First-principles data

| Formula | Symmetry | Case | Method | Density of states within about 0.4 eV of the Fermi energy [states/eV per atom] |
|---|---|---|---|---|
| WMoTe4 | Pm | +3% biaxial strain in the (001) plane, other dimensions held | DFT (LDA) | 0.379 |
| orthorhombic CoNi₃Si₈ | Cmmm | under uniaxial strain of +2% in the [001] direction | DFT-r2SCAN | 0.186 |
| hexagonal Ag₄In₆Rb | P6̄m2 | - | WC | 0.327 |
| trigonal Mo₂Se₇Ta₂Te | P3m1 | - | DFT (LDA) | 0.365 |